Computed values

Crystal	Symmetry	System	Functional	Remark	Result
Bi₂O₅S	P1	holes in the valence band	HSE06 + spin-orbit coupling	-	Seebeck coefficient at 900 K and a carrier concentration of 1e+18 cm⁻³ 668 μV K⁻¹; Seebeck coefficient at 900 K and a carrier concentration of 1e+19 cm⁻³ 470 μV K⁻¹; Seebeck coefficient at 900 K and a carrier concentration of 1e+20 cm⁻³ 277 μV K⁻¹; Seebeck coefficient at 900 K and a carrier concentration of 1e+21 cm⁻³ 116 μV K⁻¹
Ca₃Ga₃O₁₄SbSi₂	P321	conduction-band electrons	r2SCAN + spin-orbit coupling	-	Seebeck coefficient at 900 K and a carrier concentration of 1e+18 cm⁻³ -538 μV K⁻¹; Seebeck coefficient at 900 K and a carrier concentration of 1e+19 cm⁻³ -342 μV K⁻¹; Seebeck coefficient at 900 K and a carrier concentration of 1e+20 cm⁻³ -159 μV K⁻¹
CuTaF6	R-3	holes	HSE06 + spin-orbit coupling	The holes are so heavy that they may hop rather than move in bands, which the calculation assumes	Seebeck coefficient at 900 K and a carrier concentration of 1e+18 cm⁻³ 904 μV K⁻¹; Seebeck coefficient at 900 K and a carrier concentration of 1e+19 cm⁻³ 705 μV K⁻¹; Seebeck coefficient at 900 K and a carrier concentration of 1e+20 cm⁻³ 506 μV K⁻¹; Seebeck coefficient at 900 K and a carrier concentration of 1e+21 cm⁻³ 306 μV K⁻¹
D022 TaAl3	I4/mmm	electrons	HSE06 + spin-orbit coupling	-	Seebeck coefficient at 900 K and a carrier concentration of 1e+18 cm⁻³ 0 μV K⁻¹; Seebeck coefficient at 900 K and a carrier concentration of 1e+19 cm⁻³ -1 μV K⁻¹; Seebeck coefficient at 900 K and a carrier concentration of 1e+20 cm⁻³ -5 μV K⁻¹; Seebeck coefficient at 900 K and a carrier concentration of 1e+21 cm⁻³ -37 μV K⁻¹
CdCu₂SSe₃Sn	Cm	holes in the valence band	r2SCAN + spin-orbit coupling	The undoped crystal's own electrons and holes change the coefficient by 10 μV/K or more up to 10¹⁹ per cm³ at 300 K, up to 10²⁰ at 600 K and up to 10²⁰ at 900 K, and the second set's often at heavier doping and lower temperature too. Those values, of which some even have their sign reversed, hang on the gap, and on giving electrons and holes the same relaxation time. r2SCAN usually makes a gap too narrow. HSE06 gives these bands a gap of 0.71 eV	Seebeck coefficient at 900 K and a carrier concentration of 1e+18 cm⁻³ -51 μV K⁻¹; Seebeck coefficient at 900 K and a carrier concentration of 1e+19 cm⁻³ -13 μV K⁻¹; Seebeck coefficient at 900 K and a carrier concentration of 1e+20 cm⁻³ 231 μV K⁻¹; Seebeck coefficient at 900 K and a carrier concentration of 1e+21 cm⁻³ 159 μV K⁻¹
HgGeS	Pmmn	electrons	r2SCAN + spin-orbit coupling	The undoped crystal's own electrons and holes change the coefficient by 10 μV/K or more up to 10²⁰ per cm³ at 300 K, up to 10²⁰ at 600 K and up to 10²⁰ at 900 K, and the second set's often at heavier doping and lower temperature too. Those values hang on the overlap, and on giving electrons and holes the same relaxation time. r2SCAN can close a real gap. HSE06 gives these bands no gap	Seebeck coefficient at 900 K and a carrier concentration of 1e+18 cm⁻³ -24 μV K⁻¹; Seebeck coefficient at 900 K and a carrier concentration of 1e+19 cm⁻³ -25 μV K⁻¹; Seebeck coefficient at 900 K and a carrier concentration of 1e+20 cm⁻³ -43 μV K⁻¹; Seebeck coefficient at 900 K and a carrier concentration of 1e+21 cm⁻³ -85 μV K⁻¹
orthorhombic perovskite lanthanum scandate	-	conduction-band electrons	r2SCAN + spin-orbit coupling	-	Seebeck coefficient at 900 K and a carrier concentration of 1e+18 cm⁻³ -724 μV K⁻¹; Seebeck coefficient at 900 K and a carrier concentration of 1e+19 cm⁻³ -526 μV K⁻¹; Seebeck coefficient at 900 K and a carrier concentration of 1e+20 cm⁻³ -332 μV K⁻¹; Seebeck coefficient at 900 K and a carrier concentration of 1e+21 cm⁻³ -164 μV K⁻¹
Ba₃MoO₉Sc₂	P3̄m1	holes in the valence band	HSE06 + spin-orbit coupling	-	Seebeck coefficient at 900 K and a carrier concentration of 1e+18 cm⁻³ 844 μV K⁻¹; Seebeck coefficient at 900 K and a carrier concentration of 1e+19 cm⁻³ 645 μV K⁻¹; Seebeck coefficient at 900 K and a carrier concentration of 1e+20 cm⁻³ 447 μV K⁻¹; Seebeck coefficient at 900 K and a carrier concentration of 1e+21 cm⁻³ 251 μV K⁻¹
silver indium sulfide	Pna2₁	conduction-band electrons	r2SCAN + spin-orbit coupling	-	Seebeck coefficient at 900 K and a carrier concentration of 1e+18 cm⁻³ -395 μV K⁻¹; Seebeck coefficient at 900 K and a carrier concentration of 1e+19 cm⁻³ -211 μV K⁻¹; Seebeck coefficient at 900 K and a carrier concentration of 1e+20 cm⁻³ -78 μV K⁻¹
cesium aluminum sulfate	P3̄m1	conduction-band electrons	HSE06 + spin-orbit coupling	-	Seebeck coefficient at 900 K and a carrier concentration of 1e+18 cm⁻³ -550 μV K⁻¹; Seebeck coefficient at 900 K and a carrier concentration of 1e+19 cm⁻³ -353 μV K⁻¹; Seebeck coefficient at 900 K and a carrier concentration of 1e+20 cm⁻³ -168 μV K⁻¹
C₂N₄SrZn	Cmcm	conduction-band electrons	HSE06 + spin-orbit coupling	-	Seebeck coefficient at 900 K and a carrier concentration of 1e+18 cm⁻³ -646 μV K⁻¹; Seebeck coefficient at 900 K and a carrier concentration of 1e+19 cm⁻³ -448 μV K⁻¹; Seebeck coefficient at 900 K and a carrier concentration of 1e+20 cm⁻³ -253 μV K⁻¹; Seebeck coefficient at 900 K and a carrier concentration of 1e+21 cm⁻³ -92 μV K⁻¹
augelite Al₂H₃O₇P	-	holes in the valence band	r2SCAN + spin-orbit coupling	-	Seebeck coefficient at 900 K and a carrier concentration of 1e+18 cm⁻³ 822 μV K⁻¹; Seebeck coefficient at 900 K and a carrier concentration of 1e+19 cm⁻³ 624 μV K⁻¹; Seebeck coefficient at 900 K and a carrier concentration of 1e+20 cm⁻³ 425 μV K⁻¹; Seebeck coefficient at 900 K and a carrier concentration of 1e+21 cm⁻³ 229 μV K⁻¹
SmSI-type hafnium nitride chloride	-	conduction-band electrons	r2SCAN + spin-orbit coupling	-	Seebeck coefficient at 900 K and a carrier concentration of 1e+18 cm⁻³ -692 μV K⁻¹; Seebeck coefficient at 900 K and a carrier concentration of 1e+19 cm⁻³ -493 μV K⁻¹; Seebeck coefficient at 900 K and a carrier concentration of 1e+20 cm⁻³ -295 μV K⁻¹; Seebeck coefficient at 900 K and a carrier concentration of 1e+21 cm⁻³ -102 μV K⁻¹
SSc₂Si	R3̄m	conduction-band electrons	HSE06 + spin-orbit coupling	-	Seebeck coefficient at 900 K and a carrier concentration of 1e+18 cm⁻³ -12 μV K⁻¹; Seebeck coefficient at 900 K and a carrier concentration of 1e+19 cm⁻³ -12 μV K⁻¹; Seebeck coefficient at 900 K and a carrier concentration of 1e+20 cm⁻³ -13 μV K⁻¹; Seebeck coefficient at 900 K and a carrier concentration of 1e+21 cm⁻³ -16 μV K⁻¹
AuMgO₂	Cmmm	holes in the valence band	HSE06 + spin-orbit coupling	-	Seebeck coefficient at 900 K and a carrier concentration of 1e+18 cm⁻³ 154 μV K⁻¹; Seebeck coefficient at 900 K and a carrier concentration of 1e+19 cm⁻³ 169 μV K⁻¹; Seebeck coefficient at 900 K and a carrier concentration of 1e+20 cm⁻³ 155 μV K⁻¹
AlSeSn	R3̄m	conduction-band electrons	r2SCAN + spin-orbit coupling	The undoped crystal's own electrons and holes change the coefficient by 10 μV/K or more up to 10²¹ per cm³ at 300 K, up to 10²¹ at 600 K and up to 10²¹ at 900 K, and the second set's often at heavier doping and lower temperature too. Those values, of which some even have their sign reversed, hang on the overlap, and on giving electrons and holes the same relaxation time. r2SCAN can close a real gap. HSE06 gives these bands no gap	Seebeck coefficient at 900 K and a carrier concentration of 1e+18 cm⁻³ -36 μV K⁻¹; Seebeck coefficient at 900 K and a carrier concentration of 1e+19 cm⁻³ -37 μV K⁻¹; Seebeck coefficient at 900 K and a carrier concentration of 1e+20 cm⁻³ -41 μV K⁻¹; Seebeck coefficient at 900 K and a carrier concentration of 1e+21 cm⁻³ -65 μV K⁻¹
BaRh₂Si₉	C2/c	conduction-band electrons	HSE06 + spin-orbit coupling	-	Seebeck coefficient at 900 K and a carrier concentration of 1e+18 cm⁻³ 72 μV K⁻¹; Seebeck coefficient at 900 K and a carrier concentration of 1e+19 cm⁻³ 8 μV K⁻¹; Seebeck coefficient at 900 K and a carrier concentration of 1e+20 cm⁻³ -195 μV K⁻¹; Seebeck coefficient at 900 K and a carrier concentration of 1e+21 cm⁻³ -69 μV K⁻¹
AsSe₃Si	R3̄	holes in the valence band	r2SCAN + spin-orbit coupling	-	Seebeck coefficient at 900 K and a carrier concentration of 1e+18 cm⁻³ 626 μV K⁻¹; Seebeck coefficient at 900 K and a carrier concentration of 1e+19 cm⁻³ 430 μV K⁻¹; Seebeck coefficient at 900 K and a carrier concentration of 1e+20 cm⁻³ 236 μV K⁻¹; Seebeck coefficient at 900 K and a carrier concentration of 1e+21 cm⁻³ 76 μV K⁻¹
thortveitite-type calcium pyroarsenate	-	holes in the valence band	r2SCAN + spin-orbit coupling	-	Seebeck coefficient at 900 K and a carrier concentration of 1e+18 cm⁻³ 846 μV K⁻¹; Seebeck coefficient at 900 K and a carrier concentration of 1e+19 cm⁻³ 647 μV K⁻¹; Seebeck coefficient at 900 K and a carrier concentration of 1e+20 cm⁻³ 449 μV K⁻¹; Seebeck coefficient at 900 K and a carrier concentration of 1e+21 cm⁻³ 252 μV K⁻¹
BaGa2GeSe6	P1	holes	HSE06 + spin-orbit coupling	-	Seebeck coefficient at 900 K and a carrier concentration of 1e+18 cm⁻³ 744 μV K⁻¹; Seebeck coefficient at 900 K and a carrier concentration of 1e+19 cm⁻³ 545 μV K⁻¹; Seebeck coefficient at 900 K and a carrier concentration of 1e+20 cm⁻³ 350 μV K⁻¹; Seebeck coefficient at 900 K and a carrier concentration of 1e+21 cm⁻³ 170 μV K⁻¹
monoclinic bismuth titanate	-	holes in the valence band	HSE06 + spin-orbit coupling	-	Seebeck coefficient at 900 K and a carrier concentration of 1e+18 cm⁻³ 785 μV K⁻¹; Seebeck coefficient at 900 K and a carrier concentration of 1e+19 cm⁻³ 587 μV K⁻¹; Seebeck coefficient at 900 K and a carrier concentration of 1e+20 cm⁻³ 388 μV K⁻¹; Seebeck coefficient at 900 K and a carrier concentration of 1e+21 cm⁻³ 190 μV K⁻¹
chalcopyrite In₀.₅Ga₀.₅Sb	-	holes in the valence band	r2SCAN + spin-orbit coupling	The undoped crystal's own electrons and holes change the coefficient by 10 μV/K or more up to 10¹⁸ per cm³ at 300 K, up to 10¹⁹ at 600 K and up to 10¹⁹ at 900 K, and the second set's often at heavier doping and lower temperature too. Those values, of which some even have their sign reversed, hang on the gap, and on giving electrons and holes the same relaxation time. r2SCAN usually makes a gap too narrow. HSE06 gives these bands a gap of 0.39 eV	Seebeck coefficient at 900 K and a carrier concentration of 1e+18 cm⁻³ -97 μV K⁻¹; Seebeck coefficient at 900 K and a carrier concentration of 1e+19 cm⁻³ 134 μV K⁻¹; Seebeck coefficient at 900 K and a carrier concentration of 1e+20 cm⁻³ 175 μV K⁻¹
Ga₄O₈Ti	C2/m	conduction-band electrons	r2SCAN + spin-orbit coupling	-	Seebeck coefficient at 900 K and a carrier concentration of 1e+18 cm⁻³ -741 μV K⁻¹; Seebeck coefficient at 900 K and a carrier concentration of 1e+19 cm⁻³ -542 μV K⁻¹; Seebeck coefficient at 900 K and a carrier concentration of 1e+20 cm⁻³ -344 μV K⁻¹; Seebeck coefficient at 900 K and a carrier concentration of 1e+21 cm⁻³ -142 μV K⁻¹
AlInSeTe₃Zn	P1	conduction-band electrons	HSE06 + spin-orbit coupling	-	Seebeck coefficient at 900 K and a carrier concentration of 1e+18 cm⁻³ -619 μV K⁻¹; Seebeck coefficient at 900 K and a carrier concentration of 1e+19 cm⁻³ -422 μV K⁻¹; Seebeck coefficient at 900 K and a carrier concentration of 1e+20 cm⁻³ -235 μV K⁻¹; Seebeck coefficient at 900 K and a carrier concentration of 1e+21 cm⁻³ -93 μV K⁻¹
Sr2MgWN4	Pmmn	electrons	HSE06 + spin-orbit coupling	-	Seebeck coefficient at 900 K and a carrier concentration of 1e+18 cm⁻³ -666 μV K⁻¹; Seebeck coefficient at 900 K and a carrier concentration of 1e+19 cm⁻³ -468 μV K⁻¹; Seebeck coefficient at 900 K and a carrier concentration of 1e+20 cm⁻³ -271 μV K⁻¹; Seebeck coefficient at 900 K and a carrier concentration of 1e+21 cm⁻³ -94 μV K⁻¹
Ba₂SSe₃Si	P2₁/m	conduction-band electrons	r2SCAN + spin-orbit coupling	-	Seebeck coefficient at 900 K and a carrier concentration of 1e+18 cm⁻³ -690 μV K⁻¹; Seebeck coefficient at 900 K and a carrier concentration of 1e+19 cm⁻³ -492 μV K⁻¹; Seebeck coefficient at 900 K and a carrier concentration of 1e+20 cm⁻³ -298 μV K⁻¹; Seebeck coefficient at 900 K and a carrier concentration of 1e+21 cm⁻³ -130 μV K⁻¹
Ba₆S₈Zr	Fm3̄m	conduction-band electrons	HSE06 + spin-orbit coupling	-	Seebeck coefficient at 900 K and a carrier concentration of 1e+18 cm⁻³ -686 μV K⁻¹; Seebeck coefficient at 900 K and a carrier concentration of 1e+19 cm⁻³ -488 μV K⁻¹; Seebeck coefficient at 900 K and a carrier concentration of 1e+20 cm⁻³ -292 μV K⁻¹; Seebeck coefficient at 900 K and a carrier concentration of 1e+21 cm⁻³ -116 μV K⁻¹
Ho₂O₂Se	P3̄m1	conduction-band electrons	hybrid DFT (HSE06)	-	Seebeck coefficient at 900 K and a carrier concentration of 1e+18 cm⁻³ -655 μV K⁻¹; Seebeck coefficient at 900 K and a carrier concentration of 1e+19 cm⁻³ -457 μV K⁻¹; Seebeck coefficient at 900 K and a carrier concentration of 1e+20 cm⁻³ -264 μV K⁻¹; Seebeck coefficient at 900 K and a carrier concentration of 1e+21 cm⁻³ -102 μV K⁻¹
CuO₂Sm	R3̄m	holes in the valence band	r2SCAN + spin-orbit coupling	-	Seebeck coefficient at 900 K and a carrier concentration of 1e+18 cm⁻³ 923 μV K⁻¹; Seebeck coefficient at 900 K and a carrier concentration of 1e+19 cm⁻³ 724 μV K⁻¹; Seebeck coefficient at 900 K and a carrier concentration of 1e+20 cm⁻³ 526 μV K⁻¹; Seebeck coefficient at 900 K and a carrier concentration of 1e+21 cm⁻³ 330 μV K⁻¹
sodium aurate	Cmcm	holes in the valence band	r2SCAN + spin-orbit coupling	-	Seebeck coefficient at 900 K and a carrier concentration of 1e+18 cm⁻³ 813 μV K⁻¹; Seebeck coefficient at 900 K and a carrier concentration of 1e+19 cm⁻³ 620 μV K⁻¹; Seebeck coefficient at 900 K and a carrier concentration of 1e+20 cm⁻³ 423 μV K⁻¹; Seebeck coefficient at 900 K and a carrier concentration of 1e+21 cm⁻³ 233 μV K⁻¹
KMo₃Se₃	P6₃/m	holes in the valence band	r2SCAN + spin-orbit coupling	The undoped crystal's own electrons and holes change the coefficient by 10 μV/K or more up to 10²⁰ per cm³ at 300 K, up to 10²⁰ at 600 K and up to 10²⁰ at 900 K, and the second set's often at heavier doping and lower temperature too. Those values, of which some even have their sign reversed, hang on the overlap, and on giving electrons and holes the same relaxation time. r2SCAN can close a real gap. HSE06 gives these bands no gap	Seebeck coefficient at 900 K and a carrier concentration of 1e+18 cm⁻³ -7 μV K⁻¹; Seebeck coefficient at 900 K and a carrier concentration of 1e+19 cm⁻³ -7 μV K⁻¹; Seebeck coefficient at 900 K and a carrier concentration of 1e+20 cm⁻³ -9 μV K⁻¹
BiLuO₃	Pnma	holes in the valence band	HSE06 + spin-orbit coupling	-	Seebeck coefficient at 900 K and a carrier concentration of 1e+18 cm⁻³ 738 μV K⁻¹; Seebeck coefficient at 900 K and a carrier concentration of 1e+19 cm⁻³ 540 μV K⁻¹; Seebeck coefficient at 900 K and a carrier concentration of 1e+20 cm⁻³ 344 μV K⁻¹; Seebeck coefficient at 900 K and a carrier concentration of 1e+21 cm⁻³ 165 μV K⁻¹